According to transition-state theory on optB88-vdW//r²SCAN+rVV10, (cyclopentadienyl)tris(dimethylamido)hafnium adsorbed on a full inhibitor layer of trimethoxy(propyl)silane (bound by Si(nPr)(OMe)3 + H* → SiC5H13O2* + CH4O; 2.8 per nm²) on amorphous SiO2 with 4.1 OH per nm² (1.45 nm² cell) (remark: not checked against measurements; one patch of a glass that a learned potential made; the slab has a lower form; with estimated vibrations) has a log10 of the molecular desorption rate constant in s⁻¹ at 150 °C of 9.0, a log10 of the molecular desorption rate constant in s⁻¹ at 250 °C of 11.0 and a log10 of the molecular desorption rate constant in s⁻¹ at 350 °C of 12.3.
At the transition-state theory on optB88-vdW//r²SCAN+rVV10 level, an inhibitor layer of pyridine (bound by pyridine → pyridine*) on clean Ru(0001) surface (surface cell area 1.57 nm², 0.6 molecules nm⁻²) (remark: r2SCAN+rVV10 missed its lab check on layers' densities and losses) shows a log10 of the molecular desorption rate constant in s⁻¹ at 150 °C of -8.4, a log10 of the molecular desorption rate constant in s⁻¹ at 250 °C of -3.3, a log10 of the molecular desorption rate constant in s⁻¹ at 350 °C of 0.0 and a log10 of the molecular desorption rate constant in s⁻¹ at 450 °C of 2.5.
According to transition-state theory on optB88-vdW//r²SCAN+rVV10, MoCl5 adsorbed on a full inhibitor layer of octylphosphonic acid (bound by OctPO3H2 + NH2* → PC8H18O3* + NH3; 4.3 per nm²) on amorphous Si₃N₄ surface with 4.3 NH₂ nm⁻² and 4.3 NH nm⁻² (in-plane cell area 1.16 nm²) (remark: not checked against measurements; one patch of a glass that a learned potential made; the slab has a lower form; with estimated vibrations) has a log10 of the molecular desorption rate constant in s⁻¹ at 250 °C of 11.0, a log10 of the molecular desorption rate constant in s⁻¹ at 400 °C of 12.2 and a log10 of the molecular desorption rate constant in s⁻¹ at 550 °C of 13.0.
At the transition-state theory on rev-vdW-DF2//r²SCAN+rVV10 level, an inhibitor layer of 1,3-diisopropylimidazol-2-ylidene (bound by IiPr → IiPr*) on bare Cu(111) (1.48 nm² cell, 0.7 molecules per nm²) (remark: r2SCAN+rVV10 missed its lab check on layers' densities and losses) shows a log10 of the molecular desorption rate constant in s⁻¹ at 150 °C of -4.7, a log10 of the molecular desorption rate constant in s⁻¹ at 250 °C of -0.3, a log10 of the molecular desorption rate constant in s⁻¹ at 350 °C of 2.6 and a log10 of the molecular desorption rate constant in s⁻¹ at 450 °C of 4.7.
At the transition-state theory on rev-vdW-DF2//r²SCAN+rVV10 level, (cyclopentadienyl)tris(dimethylamido)hafnium adsorbed on a full inhibitor layer of 1,3-dimethylimidazol-2-ylidene (bound by IMe + H* → C5H9N2*; 0.8 per nm²) on amorphous HfO₂ film surface with an areal OH density of 6.7/nm² (in-plane cell area 1.19 nm²) (remark: not checked against measurements; it binds more strongly between the inhibitors; one patch of a glass that a learned potential made; with estimated vibrations) shows a log10 of the molecular desorption rate constant in s⁻¹ at 150 °C of 12.4.
At the transition-state theory on r²SCAN+rVV10 level, H2 adsorbed on amorphous Al₂O₃ (7.2 OH per nm²) with Mo(NtBu)2(NMe2)2 chemisorbed at a surface O-H site as O-Mo(NtBu)2(NMe2)* after loss of one dimethylamine molecule (in-plane cell area 2.22 nm²) (remark: not checked against measurements; one patch of a glass that a learned potential made; the precursor's own reaction is doubtful; the slab has a lower form) shows a log10 of the molecular desorption rate constant in s⁻¹ at 350 °C of 13.0 and a log10 of the molecular desorption rate constant in s⁻¹ at 450 °C of 13.0.
At the transition-state theory on optB88-vdW//r²SCAN+rVV10 level, HfI4 adsorbed on a full inhibitor layer of ethanol (bound by EtOH → C2H5O* + ½ H2; 6.7 per nm²), less one molecule per cell, on bare W(110) (1.48 nm² cell) (remark: not checked against measurements; the reference layer relaxed to a lower form; with estimated vibrations) shows a log10 of the molecular desorption rate constant in s⁻¹ at 150 °C of 11.5 and a log10 of the molecular desorption rate constant in s⁻¹ at 250 °C of 12.7.